compound; space group; system; functional; remark; result
Hf2Ta2S5Se3; P3m1, no. 156; -; GAM; -; average DOS within approximately ±0.4 eV of the Fermi level 0.341 states/eV per atom
ordered V2Se0.75S0.25; I4mm, no. 107; -; MS-PBEl; -; average DOS within approximately ±0.4 eV of the Fermi level 0.740 states/eV per atom
Cu3In2; P-3m1, no. 164; neutral indium-site vacancy (V(In)), supercell size: 45 atoms; GGA-PBEsol; doubtful; average DOS within approximately ±0.4 eV of the Fermi level 0.255 states/eV per atom
BaCa2LaAg4; R-3m, no. 166; -; GGA-PBEsol; -; average DOS within approximately ±0.4 eV of the Fermi level 0.693 states/eV per atom
HfTi3V2Ta4C10; Pm, no. 6; -; GGA-PBEsol; -; "average DOS within approximately ±0.4 eV of the Fermi level 0.332 states/eV per atom; mixing energy relative to Ti2VTa2C5 and Hf2VTa2C5 in the R3m structure 7.400 meV/atom"
Hf3CrAl3Ge2; P31m, no. 157; neutral hafnium-site vacancy (V(Hf)), supercell size: 27 atoms; r²SCAN; -; "average DOS within approximately ±0.4 eV of the Fermi level 0.403 states/eV per atom; spin polarization P close to the Fermi level -29.27 %; total spin magnetic moment of the cell 4.344 μB; highest spin moment of any atom 2.649 μB"
ordered Sr2Al1.5Ga1.5; Amm2, no. 38; -; r²SCAN; -; "average DOS within approximately ±0.4 eV of the Fermi level 0.552 states/eV per atom; modulus of rigidity (Hill average) 27.81 GPa; Young's modulus (Voigt–Reuss–Hill average) 67.11 GPa; polycrystalline Poisson's ratio ν (Hill average) 0.207; polycrystalline longitudinal sound velocity 4.539 km s⁻¹; polycrystalline transverse sound velocity 2.760 km s⁻¹"
RuCo7Ni4; P3m1, no. 156; silver on the nickel site (Ag(Ni)) (site 4 of 4), 25% Ag doping; r²SCAN; -; "average DOS within approximately ±0.4 eV of the Fermi level 0.848 states/eV per atom; spin polarization P close to the Fermi level -52.91 %; total spin magnetic moment of the cell 15.08 μB; highest spin moment of any atom 2.070 μB"